{"formula": "tetragonal (P42/nmc) ZrO2 with Y on 6.25% of the cation sites and compensating vacancies on 1.56% of the O sites", "case": "clamped to the polar phase's (001) plane at -1% biaxial strain, in its own lowest orientation, one quasi-random Zr30Y2O63 cell", "xc": "r2SCAN+rVV10", "average Bader charge of Y [e]": 2.26, "average Bader charge of Zr [e]": 2.69, "average Bader charge of O [e]": -1.35}
{"formula": "(Y,Sc):ZrO2, tetragonal P42/nmc, 6.25% Y plus 6.25% Sc cation-site substitution with compensating vacancies on 3.12% of O sites", "case": "σ = 0, single SQS configuration, Zr28Y2Sc2O62", "xc": "r2SCAN+rVV10", "average Bader charge of Y [e]": 2.26, "average Bader charge of Zr [e]": 2.69, "average Bader charge of Sc [e]": 2.13, "average Bader charge of O [e]": -1.36}
{"formula": "polar Pca2₁ phase of ZrO2 with 18.8 cat.% Y and compensating vacancies on 4.69% of O sites", "case": "σ = 0, single SQS configuration, Zr26Y6O61", "xc": "r2SCAN+rVV10", "remark": "the polar phase is strongly distorted; a more distorted form of the stress-free polar phase is lower", "average Bader charge of Y [e]": 2.24, "average Bader charge of Zr [e]": 2.68, "average Bader charge of O [e]": -1.36}
{"formula": "polar orthorhombic (Pca21) Hf0.5Zr0.5O2 with Y on 6.25% of the cation sites and compensating vacancies on 1.56% of the O sites", "case": "clamped to the polar phase's (001) plane at -1% biaxial strain, in its own lowest orientation, one quasi-random Hf15Zr15Y2O63 cell", "xc": "r2SCAN+rVV10", "average Bader charge of Y [e]": 2.23, "average Bader charge of Hf [e]": 2.73, "average Bader charge of Zr [e]": 2.68, "average Bader charge of O [e]": -1.36}
{"formula": "tetragonal (P42/nmc) ZrO2:Y,F with Y at a cation-site fraction of 12.5% and F at an anion-site fraction of 6.25%", "case": "σ = 0, single SQS configuration, Zr28Y4O60F4", "xc": "r2SCAN+rVV10", "average Bader charge of Y [e]": 2.28, "average Bader charge of Zr [e]": 2.70, "average Bader charge of O [e]": -1.35, "average Bader charge of F [e]": -0.82}
{"formula": "Y-doped m-Hf0.5Zr0.5O2 (space group P21/c), 6.25 cat.% Y, with 1.56% compensating and 3.12% uncompensated vacancies on the O sites", "case": "σ = 0, single SQS configuration, Hf15Zr15Y2O61", "xc": "r2SCAN+rVV10", "remark": "an electronic state is unsure", "average Bader charge of Y [e]": 2.24, "average Bader charge of Hf [e]": 2.62, "average Bader charge of Zr [e]": 2.61, "average Bader charge of O [e]": -1.36}
{"formula": "tetragonal (P42/nmc) Hf0.5Zr0.5O2 with Y on 6.25% of the cation sites and Ta on 6.25% of the cation sites", "case": "stress-free, one quasi-random Hf14Zr14Y2Ta2O64 cell", "xc": "r2SCAN+rVV10", "average Bader charge of Y [e]": 2.26, "average Bader charge of Hf [e]": 2.74, "average Bader charge of Zr [e]": 2.70, "average Bader charge of Ta [e]": 3.01, "average Bader charge of O [e]": -1.35}
{"formula": "Y-doped tetragonal (P42/nmc) HfO2 with Y on 6.25% of cation sites and compensating vacancies on 1.56% of O sites", "case": "epitaxially strained to the (111) plane of the polar phase at -1% biaxial strain, in its own lowest-energy orientation, single Hf30Y2O63 SQS", "xc": "r2SCAN+rVV10", "remark": "the tetragonal cell is distorted, and is tetragonal only on average", "average Bader charge of Y [e]": 2.26, "average Bader charge of Hf [e]": 2.73, "average Bader charge of O [e]": -1.37}
{"formula": "monoclinic (P21/c) HfO2 with Y on 12.5% of the cation sites and compensating vacancies on 3.12% of the O sites, with the dopants filling adjacent cation planes in turn, normal to the polar phase's a axis", "case": "Hf28Y4O62 supercell, zero stress", "xc": "r2SCAN+rVV10", "average Bader charge of Y [e]": 2.23, "average Bader charge of Hf [e]": 2.72, "average Bader charge of O [e]": -1.37}
{"formula": "monoclinic (P21/c) ZrO2 with Y on 12.5% of the cation sites and compensating vacancies on 3.12% of the O sites", "case": "clamped to the polar phase's (001) plane at +2% biaxial strain, in its own lowest orientation, one quasi-random Zr28Y4O62 cell", "xc": "r2SCAN+rVV10", "average Bader charge of Y [e]": 2.24, "average Bader charge of Zr [e]": 2.67, "average Bader charge of O [e]": -1.35}
{"formula": "cation-codoped polar orthorhombic ZrO2 containing Y (6.25% of cation sites) and Ta (6.25% of cation sites)", "case": "(001) film, -2% biaxial strain, one Zr28Y2Ta2O64 SQS", "xc": "r2SCAN+rVV10", "average Bader charge of Y [e]": 2.24, "average Bader charge of Zr [e]": 2.69, "average Bader charge of Ta [e]": 3.04, "average Bader charge of O [e]": -1.34}
{"formula": "tetragonal (P42/nmc) HfO2 with Y on 12.5% of the cation sites, Ce on 6.25% of the cation sites and compensating vacancies on 3.12% of the O sites", "case": "stress-free, one quasi-random Hf26Y4Ce2O62 cell", "xc": "r2SCAN+rVV10", "remark": "the tetragonal cell is distorted, and is tetragonal only on average", "average Bader charge of Y [e]": 2.26, "average Bader charge of Hf [e]": 2.73, "average Bader charge of Ce [e]": 2.41, "average Bader charge of O [e]": -1.37}